Calculated properties

A (110) surface slab of HfRu (about 9 Å thick, with titanium in place of the outermost hafnium) was studied in PBE, where its density of states within about 0.2 eV of the Fermi energy equals 0.759 states/eV per atom. CdAgPO4 (Cmcm, no. 63) was studied in MACE-MPA-0 (machine-learned potential), where its formation energy per atom equals -1.67 eV per atom. A (110) slab of gamma-titanium monoaluminide (P4/mmm, no. 123) (14.0 Å thin film) was studied in PBE, where its E_surf equals 1.65 J m-2. A neutral Te vacancy in InGaTe2 (R-3m) (28-atom cell, from the pure elements) was studied in MS2 (remark: doubtful: it includes the strain energy of another functional's geometry), where its defect formation enthalpy ΔH_f equals 2.05 eV. Within PET-OMat-S (machine-learned potential), the (001) surface of SrNiO2 (Cmcm) (3.7 Å film) is found to have an E_surf of 0.83 J m-2. The neutral point defect V_Cs in rhombohedral perovskite cesium triiodogermanate (45-atom supercell, referenced to the pure elements) was studied in PET-OMat-S (machine-learned potential), where its defect formation enthalpy ΔH_f equals 3.05 eV. indium monophosphide was studied in PBE+D3(BJ), where its formation energy per atom equals -0.23 eV per atom. In the lab, it shows a formation enthalpy of -22 kcal/mol (sphalerite, 298 K). The (010) surface of La2YLuO6 (Cm) (3.8 Å film) was studied in MACE-MPA-0 (machine-learned potential), where its E_surf equals 0.89 J m-2. zinc germanium dinitride (R-3m, no. 166) was studied in mBJ, where its calculated widest DOS gap near the Fermi level E_F equals 2.253 eV and its calculated occupied-unoccupied gap equals 2.253 eV. In experiments on ZnGeN2 (Pna21), the band gap is 3.4 eV (photoluminescence). GeSb2Se2Te2 (R3m, no. 160) was studied in rev-vdW-DF2, where its elastic stiffness c13 equals 23.23 GPa, its elastic stiffness c33 equals 41.42 GPa, its elastic stiffness c44 equals 25.91 GPa and its Hill-averaged Poisson ratio equals 0.247. A (11-20) slab of ordered In0.5Al0.5Sb (R3m, no. 160) (6.8 Å thin film) was studied in PBE, where its valence band maximum below the vacuum level equals 4.77 eV. The neutral point defect H_i in In3Cu5O4 (P2, no. 3) (24-atom supercell, referenced to the pure elements) was studied in r2SCAN (remark: doubtful: it includes the strain energy of another functional's geometry), where its defect formation enthalpy ΔH_f equals -0.06 eV. Within PBEsol, the (100) surface of MgSiO3 (C2/m) (15.5 Å film) is found to have an E_surf of 1.12 J m-2. Within LDA, Cd substituting for Al in GaAlAsSb (P3m1) (1 in 9) (remark: doubtful) is found to have a total magnetic moment per cell of 0.000 μ_B and a maximum site-projected spin moment of 0.000 μ_B. Within PBEsol+D3(BJ), a (11-20) slab of BeZn2SSe2 (P3m1, no. 156) (5.7 Å thin film) is found to have a calculated energy band gap of 2.08 eV. Y2TaNbO8 (P1, no. 1) was studied in MACE-MPA-0 (machine-learned potential), where its formation energy per atom equals -3.26 eV per atom. Within PET-OMAD-S (machine-learned potential), copper aluminium ditelluride (I-42d, no. 122) is found to have a mean atomic volume of 27.0 A^3/atom. A (001) film of Pd (about 14 Å thick) was studied in revPBE, where its WF equals 4.92 eV. ordered Al0.5In0.5N (P-4m2, no. 115) was studied in AM05, where its Θ_D (elastic) equals 538.4 K. Within PBE, a (001) slab of α-PbO2-type germanium(IV) oxide (9.6 Å thin film) is found to have a valence band maximum below the vacuum level of 7.66 eV. ordered Hf0.5Zr0.5 (R-3m, no. 166) was studied in PET-OMAD-S (machine-learned potential), where its B_0 equals 95 GPa. Within LDA, the point defect Zn_Al in ScGaAlInO6 (R3, no. 146) (1 in every 4 substituted) is found to have a total magnetic moment per cell of 1 μ_B and a maximum site-projected spin moment of 0.118 μ_B. A (110) slab of Cs2PdF6 (Fm-3m, no. 225) (9.5 Å thin film) was studied in PET-OMat-S (machine-learned potential), where its E_surf equals 0.13 J m-2. Within r2SCAN, Cd2HgSe2S (P3m1, no. 156) is found to have a B_0 of 54 GPa. The neutral point defect V_Ge in ordered Sn0.5Ge0.25Si0.25 (R3m, no. 160) (28-atom supercell, referenced to the pure elements) was studied in SevenNet-l3i5 (machine-learned potential), where its defect formation enthalpy ΔH_f equals 1.24 eV. CsCl-type ScCu was studied in r2SCAN, where its density of states within about 0.4 eV of the Fermi energy equals 0.698 states/eV per atom, its G_H equals 43.30 GPa, its modulus of elasticity (Hill average) equals 112.9 GPa, its elastic stiffness c11 equals 141.4 GPa, its elastic stiffness c12 equals 73.22 GPa and its elastic stiffness c44 equals 50.83 GPa. A (101) slab of rutile (titanium(IV) oxide) (10.0 Å thin film) was studied in PBE, where its E_surf equals 0.90 J m-2. In experiments on TiO2 (rutile, P42/mnm), the mean surface energy is 2.2 J/m² (anhydrous surface). A sheet of PbGeS3 was studied in PBEsol, where its lattice parameter a equals 6.827 Å, its lattice constant b equals 10.31 Å and its distance between the outermost atomic planes equals 7.252 Å. Within MACE-MPA-0 (machine-learned potential), RbKSn2O3 (R-3m, no. 166) (remark: doubtful: the cell and its end members may not have kept one structure) is found to have a mixing energy relative to K2Sn2O3 and Rb2Sn2O3 in the R-3m structure of 4.372 meV/atom. Within optB88-vdW, a (101) slab of CuAl2-type Ta2Ni (I4/mcm, no. 140) (9.6 Å thin film) is found to have a density of states within about 0.2 eV of the Fermi energy of 1.100 states/eV per atom. Within PBEsol, a (001) slab of chromous fluoride (P21/c, no. 14) (11.8 Å thin film) is found to have a WF of 4.44 eV. Within PBEsol, the neutral point defect Cu_Ag (site 2 of 2) in Ag2Cu3Se4 (P-43m, no. 215) (calculated in a cell of 36 atoms) is found to have an avg. 1NN radial relaxation around the defect (+ outward, − inward) of -0.156 Å and a largest displacement of a host atom of 0.156 Å.